Simulation summary

Q: What does r²SCAN give for a (001) slab of CsKCu2TeS (Pmmn)?
A: The valence band maximum below the vacuum level is 3.73 eV.

Q: What does r2SCAN+rVV10 give for a (100) slab of Ca2TeSe (Fd-3m)?
A: The valence band maximum below the vacuum level is 4.82 eV.

Q: What does r²SCAN give for a (010) slab of BeGaAlGeN4 (Pc)?
A: The valence band maximum below the vacuum level is 5.95 eV.

Q: What does r²SCAN give for the (11-24) surface of NiAs-type BaO (P63/mmc)?
A: The valence band maximum below the vacuum level is 3.11 eV.
Experimentally, BaO (Fm-3m) has an ionisation energy of 5 eV (photoemission threshold).

Task: estimate the r²SCAN result for a (001) slab of Li2MgNb4O8 (P2/m).
Answer: valence band maximum below the vacuum level 1.45 eV

Task: estimate the r2SCAN+rVV10 result for the (4-1-32) surface of Cd13TeS12 (R-3).
Answer: valence band maximum below the vacuum level 5.43 eV

Q: What does r²SCAN give for the (010) surface of RbCuS4 (C2/c)?
A: The valence band maximum below the vacuum level is 4.20 eV.

Task: estimate the r2SCAN+rVV10 result for the (10-12) surface of ScAl3C3 (P63/mmc).
Answer: valence band maximum below the vacuum level 4.52 eV

Task: estimate the r²SCAN result for the (110) surface of MgHgS2 (I-42d).
Answer: valence band maximum below the vacuum level 6.35 eV

Q: What does r²SCAN give for a (10-10) slab of wurtzite aluminium arsenide?
A: The valence band maximum below the vacuum level is 5.59 eV.
In the lab, AlAs (F-43m) shows an ionisation energy of 6 eV.

Q: What does r2SCAN+rVV10 give for a (001) slab of CuGa4As3Te2 (I-4m2)?
A: The valence band maximum below the vacuum level is 5.29 eV.

Task: estimate the r2SCAN+rVV10 result for a (0001) slab of PbPa2O6 (P-31m).
Answer: valence band maximum below the vacuum level 6.01 eV

Task: estimate the r2SCAN+rVV10 result for a (110) slab of CaSnTe2 (P4/mmm).
Answer: valence band maximum below the vacuum level 4.05 eV

Q: What does r2SCAN+rVV10 give for a (112) slab of MgCdTe2 (P-4m2)?
A: The valence band maximum below the vacuum level is 5.84 eV.

Q: What does r²SCAN give for the (0001) surface of CaYZnSbTe2 (R-3m)?
A: The valence band maximum below the vacuum level is 5.81 eV.

Task: estimate the r2SCAN+rVV10 result for a (01-12) slab of magnesium carbodiimide (R-3m).
Answer: valence band maximum below the vacuum level 5.66 eV